{"compound": "antipolar o-ZrO2 (100) film (Pbca, freestanding, 6 cation layers thick)", "system": "indices for (a, b, c) = (10.1, 5.3, 5.1) Å, 1 HCl(ads) per 27 Å² on each side", "method": "r²SCAN+rVV10", "remark": "not checked against measurements; sensitive to the arrangement of H; the k-mesh can miss a band edge", "χ (bulk CBM, two-surface average) [eV]": 4.05}
{"compound": "freestanding HfO2 membrane with (110) faces and 5 cation layers, derived from the polar oIII polymorph (Pca2_1)", "system": "polar axis: c, adsorbates: none", "method": "one-shot HSE06 on r²SCAN+rVV10 orbitals and geometries", "remark": "not checked against measurements; the k-mesh can miss a band edge", "electron affinity from the bulk band edge for the surface with the higher vacuum level [eV]": 0.83, "electron affinity (EA) based on the bulk conduction band edge, on the side where the vacuum level is lower [eV]": 0.73}
{"compound": "a free-standing (010) film of 6 cation layers cut from monoclinic (P21/c) Hf0.5Zr0.5O2", "system": "Hf and Zr in alternate planes, with 1 × (O added as a peroxide) on each face per 27 Å² cell", "method": "HSE06 on r²SCAN+rVV10 geometries", "remark": "not checked against measurements; the k-mesh can miss a band edge", "χ (bulk CBM, two-surface average) [eV]": 3.54}
{"compound": "3-cation-layer brookite TiO2(001) slab in vacuum", "system": "indices based on a 9.2 × 5.4 × 5.1 Å unit cell, bare surfaces", "method": "one-shot HSE06 on r²SCAN+rVV10 orbitals and geometries", "remark": "not checked against measurements; it may have no barrier to the lower form; one-shot gaps come out too wide in this compound; only metastable; the k-mesh can miss a band edge", "χ (bulk CBM, two-surface average) [eV]": 3.90}